Simulation summary

Ag on Ga's site in wurtzite GaN (space group P63mc) (charge +1, spin 3/2, about C3v symmetry, nucleus: Ga with 4 N at 1.94 to 1.95 Å, 5.52 Å from the atom with the most spin, mean of 3 alike) was studied in HSE06 (remark: the isotropic part lacks core polarization), where its ⁶⁹Ga A-tensor eigenvalue of least magnitude equals -2.69 MHz, its ⁶⁹Ga principal hyperfine coupling constant (second largest in magnitude) equals -3.11 MHz and its ⁶⁹Ga A-tensor eigenvalue of largest magnitude equals -3.17 MHz.